unpassivated (110) face of rutile-structured SnO2, ordered monolayer of the thiol C6H6S (R-SH → RS* + H*, R = phenyl, H* on a surface anion), 1-molecule cell, 2.33 molecules/nm² by rev-vdW-DF2 (remark: this kind of calculation missed its lab check; sensitive to the slab's thickness; such changes were mostly too negative) -> work function change upon coating (vacuum level shift, no band bending) -1.19 eV
bare Au(111), ordered monolayer of the amine C18H39N (R-NH2 → RNH2*, R = octadecyl), 5.49 molecules per nm², 2 per cell by rev-vdW-DF2 (remark: this kind of calculation missed its lab check; such changes were mostly too negative; without the herringbone reconstruction; not every molecule is bonded to the surface) -> work function shift relative to the uncoated surface -2.17 eV
clean hexagonal La2O3(0001), ordered monolayer of the amine C8H19N (R-NH2 → RNH2*, R = octyl), 2-molecule cell, 4.99 molecules/nm² by rev-vdW-DF2 (remark: this kind of calculation missed its lab check; such changes were mostly too negative) -> work function change upon coating (vacuum level shift, no band bending) -1.42 eV
bare rutile TiO2(110), ordered monolayer of the sulfonic acid C18H38O3S (R-SO3H → RSO3* + H*, R = octadecyl, H* on a surface anion), 3.49 molecules per nm², 2 per cell by BEEF-vdW on rev-vdW-DF2 geometries (remark: this kind of calculation missed its lab check; sensitive to the slab's thickness; such changes were mostly too negative) -> work function change upon coating (vacuum level shift, no band bending) -0.59 eV
clean RuO2(110), ordered monolayer of the phosphonic acid C6H7O3P (R-PO(OH)2 → RPO3H* + H*, R = phenyl, H* on a surface anion), 2-molecule cell, 5.1 molecules/nm² by rev-vdW-DF2 (remark: this kind of calculation missed its lab check; r2SCAN+rVV10's magnetism here may be an artefact; such changes were mostly too negative; not every molecule is bonded to the surface; protons moved, so the layer isn't quite the equation's product; without spin, though the layer may be magnetic) -> work function shift relative to the uncoated surface -1.22 eV
bare tetragonal SrTiO3(001), TiO2-ended, ordered monolayer of the amine C4H11N (R-NH2 → RNH2*, R = butyl), 3-molecule cell, 4.95 molecules/nm² by BEEF-vdW on rev-vdW-DF2 geometries (remark: this kind of calculation missed its lab check; such changes were mostly too negative) -> work function change upon coating (vacuum level shift, no band bending) -2.85 eV
Si(111), with one OH on each top Si atom, ordered monolayer of the silanetriol C10H7F17O3Si (O-H* + R-Si(OH)3 → O-Si(OH)2R* + H2O, R = 1H,1H,2H,2H-perfluorodecyl), 2-molecule cell, 3.13 molecules/nm² by optB88-vdW on rev-vdW-DF2 geometries (remark: this kind of calculation missed its lab check; such changes were mostly too negative; the silanes aren't cross-linked) -> work function change upon coating (vacuum level shift, no band bending) 0.92 eV
clean GaN(10-10), ordered monolayer of the carboxylic acid C13H10O2 (R-COOH → RCOO* + H*, R = biphenyl-4-yl, H* on a surface anion), 2-molecule cell, 2.43 molecules/nm² by BEEF-vdW on rev-vdW-DF2 geometries (remark: this kind of calculation missed its lab check; such changes were mostly too negative) -> work function change upon coating (vacuum level shift, no band bending) -1.15 eV
Al(111) (clean surface), ordered monolayer of the carboxylic acid C3H6O2 (R-COOH → RCOO* + ½ H2, R = ethyl), 1-molecule cell, 3.63 molecules/nm² by r²SCAN+rVV10 on rev-vdW-DF2 geometries (remark: this kind of calculation missed its lab check; such changes were mostly too negative; a thicker slab binds a little more weakly) -> work function shift relative to the uncoated surface -1.77 eV
bare Ag(111), ordered monolayer of the carboxylic acid C13H10O2 (R-COOH → RCOO* + ½ H2, R = biphenyl-4-yl), 3.97 molecules per nm², 2 per cell by BEEF-vdW on rev-vdW-DF2 geometries (remark: this kind of calculation missed its lab check; such changes were mostly too negative) -> work function shift relative to the uncoated surface -0.50 eV
4H-SiC(0001), with one OH on each top Si atom, ordered monolayer of the aminosilane C15H35NOSi (O-H* + R-SiMe2(NMe2) → O-SiMe2R* + HNMe2, R = 11-hydroxyundecyl), 3.05 molecules per nm², 1 per cell by r²SCAN+rVV10 on rev-vdW-DF2 geometries (remark: this kind of calculation missed its lab check; on the hexagonally stacked one of this polytype's two terraces; such changes were mostly too negative; the uncoated slab has two close forms, which differ in work function) -> work function change upon coating (vacuum level shift, no band bending) -0.31 eV
Rh(111) (clean surface), ordered monolayer of the alkyne C8H6 (R-C≡CH → RCC* + ½ H2, R = phenyl), 2-molecule cell, 4.02 molecules/nm² by BEEF-vdW on rev-vdW-DF2 geometries (remark: this kind of calculation missed its lab check; such changes were mostly too negative) -> work function shift relative to the uncoated surface -1.29 eV
clean MgO(100), ordered monolayer of the amine C12H27N (R-NH2 → RNH2*, R = dodecyl), 2-molecule cell, 4.55 molecules/nm² by rev-vdW-DF2 (remark: this kind of calculation missed its lab check; such changes were mostly too negative) -> work function change upon coating (vacuum level shift, no band bending) -1.49 eV
Ru(0001) (clean surface), ordered monolayer of the carboxylic acid C7H5F9O2 (R-COOH → RCOO* + ½ H2, R = 1H,1H,2H,2H-perfluorohexyl), 1-molecule cell, 2.65 molecules/nm² by rev-vdW-DF2 (remark: this kind of calculation missed its lab check; such changes were mostly too negative) -> work function shift relative to the uncoated surface -0.80 eV
bare RuAl(110), ordered monolayer of the sulfonic acid C12H26O3S (R-SO3H → RSO3* + ½ H2, R = dodecyl), 3.99 molecules per nm², 1 per cell by BEEF-vdW on rev-vdW-DF2 geometries (remark: this kind of calculation missed its lab check; r2SCAN+rVV10's magnetism here may be an artefact; such changes were mostly too negative) -> work function shift relative to the uncoated surface -2.35 eV
Ni(111) (clean surface), ordered monolayer of the sulfonic acid C6H6O3S (R-SO3H → RSO3* + ½ H2, R = phenyl), 2-molecule cell, 4.81 molecules/nm² by r²SCAN+rVV10 on rev-vdW-DF2 geometries (remark: this kind of calculation missed its lab check; such changes were mostly too negative) -> work function shift relative to the uncoated surface -2.74 eV
diamond(111) with complete H termination of the top C atoms, one H each, ordered monolayer of the alkene C12H7F17 (C-H* + R-CH=CH2 → C-CH2CH2R*, R = 1H,1H,2H,2H-perfluorodecyl), 1-molecule cell, 3.04 molecules/nm² by rev-vdW-DF2 (remark: this kind of calculation missed its lab check; such changes were mostly too negative) -> work function change upon coating (vacuum level shift, no band bending) 0.52 eV
adsorbate-free α-Al2O3(1-102), ordered monolayer of the sulfonic acid C18H38O3S (R-SO3H → RSO3* + H*, R = octadecyl, H* on a surface anion), 2-molecule cell, 2.74 molecules/nm² by r²SCAN+rVV10 on rev-vdW-DF2 geometries (remark: this kind of calculation missed its lab check; such changes were mostly too negative) -> work function change upon coating (vacuum level shift, no band bending) -0.79 eV
clean β-Mo2N(001), ordered monolayer of the carboxylic acid C5H10O2 (R-COOH → RCOO* + ½ H2, R = butyl), 2-molecule cell, 3.69 molecules/nm² by optB88-vdW on rev-vdW-DF2 geometries (remark: this kind of calculation missed its lab check; r2SCAN+rVV10's magnetism here may be an artefact; such changes were mostly too negative; noisy by about 0.05 eV) -> work function shift relative to the uncoated surface -1.00 eV
Ir(111) (clean surface), ordered monolayer of the phosphonic acid C12H24F3O3P (R-PO(OH)2 → RPO3H* + ½ H2, R = 12,12,12-trifluorododecyl), 1-molecule cell, 3.93 molecules/nm² by BEEF-vdW on rev-vdW-DF2 geometries (remark: this kind of calculation missed its lab check; such changes were mostly too negative) -> work function shift relative to the uncoated surface -0.92 eV
clean wz-ZnO(10-10) surface, ordered monolayer of the thiol C12H10S (R-SH → RS* + H*, R = biphenyl-4-yl, H* on a surface anion), 2-molecule cell, 3.98 molecules/nm² by rev-vdW-DF2 (remark: this kind of calculation missed its lab check; such changes were mostly too negative) -> work function change upon coating (vacuum level shift, no band bending) -0.53 eV
clean β-Ga2O3(010), ordered monolayer of the thiol C8H18S (R-SH → RS* + H*, R = octyl, H* on a surface anion), 3-molecule cell, 4.37 molecules/nm² by BEEF-vdW on rev-vdW-DF2 geometries (remark: this kind of calculation missed its lab check; such changes were mostly too negative) -> work function change upon coating (vacuum level shift, no band bending) -1.37 eV
bare monoclinic ZrO2(001), ordered monolayer of the amine C18H39N (R-NH2 → RNH2*, R = octadecyl), 2.48 molecules per nm², 2 per cell by BEEF-vdW on rev-vdW-DF2 geometries (remark: this kind of calculation missed its lab check; such changes were mostly too negative; the surface may rebuild to a lower form; includes a rearrangement of the surface) -> work function change upon coating (vacuum level shift, no band bending) -1.52 eV
bare AlN(10-10), ordered monolayer of the thiol C11H25NS (R-SH → RS* + H*, R = 11-aminoundecyl, H* on a surface anion), 3.24 molecules per nm², 1 per cell by rev-vdW-DF2 (remark: this kind of calculation missed its lab check; such changes were mostly too negative) -> work function change upon coating (vacuum level shift, no band bending) -1.82 eV
Pd(111) (clean surface), ordered monolayer of the carboxylic acid C9H18O2 (R-COOH → RCOO* + ½ H2, R = octyl), 1-molecule cell, 3.81 molecules/nm² by BEEF-vdW on rev-vdW-DF2 geometries (remark: this kind of calculation missed its lab check; r2SCAN+rVV10's magnetism here may be an artefact; such changes were mostly too negative) -> work function shift relative to the uncoated surface -1.00 eV
Cu(100) (clean surface), ordered monolayer of the carboxylic acid C12H25NO2 (R-COOH → RCOO* + ½ H2, R = 11-aminoundecyl), 2-molecule cell, 5.26 molecules/nm² by rev-vdW-DF2 (remark: this kind of calculation missed its lab check; such changes were mostly too negative) -> work function shift relative to the uncoated surface -1.78 eV
unpassivated (110) face of rutile-structured GeO2, ordered monolayer of the sulfonic acid C12H26O3S (R-SO3H → RSO3* + H*, R = dodecyl, H* on a surface anion), 1-molecule cell, 2.8 molecules/nm² by BEEF-vdW on rev-vdW-DF2 geometries (remark: this kind of calculation missed its lab check; sensitive to the slab's thickness; such changes were mostly too negative) -> work function change upon coating (vacuum level shift, no band bending) -2.08 eV
clean NiAl(110), ordered monolayer of the amine C18H39N (R-NH2 → RNH2*, R = octadecyl), 2-molecule cell, 3.46 molecules/nm² by BEEF-vdW on rev-vdW-DF2 geometries (remark: this kind of calculation missed its lab check; such changes were mostly too negative) -> work function shift relative to the uncoated surface -2.46 eV
bare WC(0001), ending in W, ordered monolayer of the phosphonic acid C8H19O3P (R-PO(OH)2 → RPO3H* + ½ H2, R = octyl), 1-molecule cell, 4.55 molecules/nm² by optB88-vdW on rev-vdW-DF2 geometries (remark: this kind of calculation missed its lab check; such changes were mostly too negative; noisy by about 0.05 eV) -> work function shift relative to the uncoated surface -2.88 eV
Pt(111) (clean surface), ordered monolayer of the phosphonic acid C11H25O3P (R-PO(OH)2 → RPO3H* + ½ H2, R = undecyl), 2-molecule cell, 4.28 molecules/nm² by optB88-vdW on rev-vdW-DF2 geometries (remark: this kind of calculation missed its lab check; such changes were mostly too negative; noisy by about 0.05 eV) -> work function shift relative to the uncoated surface -1.83 eV
bare TiN(100), ordered monolayer of the thiol C11H22S (R-SH → RS* + ½ H2, R = undec-10-enyl), 4.48 molecules per nm², 2 per cell by BEEF-vdW on rev-vdW-DF2 geometries (remark: this kind of calculation missed its lab check; such changes were mostly too negative) -> work function shift relative to the uncoated surface 1.62 eV
Ta(110) (clean surface), ordered monolayer of the amine C8H19N (R-NH2 → RNH2*, R = octyl), 1-molecule cell, 4.35 molecules/nm² by r²SCAN+rVV10 on rev-vdW-DF2 geometries (remark: this kind of calculation missed its lab check; such changes were mostly too negative) -> work function shift relative to the uncoated surface -3.02 eV